DFT results

Q: What does DFT-HSE06 give for Fe2MnNi4 (Imm2)?
A: The net spin moment is 1.82 μB/atom.

Task: estimate the DFT-PBEsol result for rhombohedral aluminium fluoride (remark: doubtful).
Answer: hole effective mass (harmonic mean over directions) 3.566 m_0

Task: estimate the DFT-r2SCAN result for La4SnSe3 (I4/mmm) (uniaxially strained by -1.5% along [110]).
Answer: atomic volume 30.2 Å³ per atom

Task: estimate the DFT (LDA) result for ZrSi4C5 (P3m1).
Answer: electron effective mass 0.68 m_0

Q: What does HSEsol give for Y4FeZn3 (P4/mmm) (remark: doubtful: the cell isn't fully relaxed)?
A: The average DOS within approximately ±0.2 eV of the Fermi level is 0.605 states/eV per atom, the spin polarisation in the vicinity of the Fermi level is -7.82 % and the largest atomic spin magnetic moment is 2.811 μB.

Q: What does DFT-HSE06 give for Hg2Zn3SSe4 (R3m)?
A: The atomic volume is 24.9 Å³ per atom.

Task: estimate the DFT-PBEsol result for SrMgZnSi2 (P42/mmc).
Answer: cell parameter a 4.336 Å, lattice constant c 10.79 Å, density 3.824 g cm⁻³ and average distance from each atom to its closest neighbor 2.676 Å

Task: estimate the DFT-HSE06 result for HgCoS2 (R-3m).
Answer: calculated band gap Eg 0.00 eV

Task: estimate the DFT-PBEsol result for metallic lead (I4/mmm).
Answer: average DOS within approximately ±0.2 eV of the Fermi level 0.537 states/eV per atom, average vF 13.98 10⁵ m/s, elastic tensor component C11 45.05 GPa, elastic tensor component C12 49.00 GPa, elastic tensor component C13 42.23 GPa and elastic tensor component C33 66.38 GPa

Task: estimate the DFT-HSE06 result for Pb3P2O8 (C2/m).
Answer: calculated Eg (direct) 4.833 eV

Q: What does DFT-PBEsol give for YNiPb (P63/mmc)?
A: The bulk modulus B is 90 GPa.

Task: estimate the MACE-MPA-0 (machine-learned potential) result for MnCr6Al5 (Cmmm).
Answer: bulk modulus B 107 GPa